Crystal & System & Theory & Remark & Result \\
\hline
nitrided SiO$_2$ film on the Si(110) substrate & Si atom (bonded to 1 H at 1.49 Å and 3 Si at 2.34 to 2.37 Å; 0.7 Å into the Si from the interface) in a stack & hybrid DFT (HSE06) & one small model of the interface & ground-state intrinsic atomic orbital (IAO) charge on the silicon atom 0.01 e \\
adsorbate-free Ru (0001) facet & Hf atom (in C11H13Hf; bonded to H and 11 C, and to 2 Ru of the surface) of reacted HfCp2Me2 (split into C11H13Hf (on Ru) and CH3 (on Ru)), θ = 0.99 nm⁻² & r2SCAN ΔSCF on r2SCAN+rVV10 geometries & its lab check passed, but had no case like this; its calibration, in a metal, may not carry over; other products may be lower; less sure for a transition metal in a compound & Hf 4f7/2 binding energy (referenced to the Fermi level, calibrated to one measured line) 15.58 eV \\
the Σ51 (117)[1-10] symmetric tilt grain boundary in fcc Rh & - & RPBE & not checked against measurements & work of separation into two free surfaces 3.12 J/m2 \\
pair of neutral Cd and Cs atoms in vacuum & lowest-energy electronic solution found, vs. two non-interacting atoms & scalar-relativistic CCSD(T) & not checked against measurements & interatomic potential energy U(r) at r = 2.8 Å 1.195 eV; interatomic potential energy U(r) at r = 3 Å 0.697 eV; interatomic potential energy U(r) at r = 3.25 Å 0.327 eV; interatomic potential energy U(r) at r = 3.5 Å 0.128 eV; interatomic potential energy U(r) at r = 3.75 Å 0.027 eV \\